IrPtCu (space group P4/nmm) was studied in PBEsol+SOC, where its N(E) within ~0.2 eV of E$_{F}$ equals 0.648 states/eV per atom.
IrAlF$_{6}$ (space group R$\bar{3}$, no. 148) was studied in GGA-PBEsol, where its frequency of the lowest Γ-point optical mode (negative values denote imaginary frequencies) equals 156.0 1/cm.
Within SevenNet-0 (machine-learned potential), NbAsP (space group C2/m, no. 12) (sheared by +2.4% between the [001] and [010] axes) is found to have an E(ε) − E(0) of 1.308 meV/atom and a shear stress τ of 1.009 GPa.
Within DD-r2SCANH, CdGa$_{4}$P$_{4}$Se (space group R3m, no. 160) is found to have a calculated bandgap energy of 2.30 eV.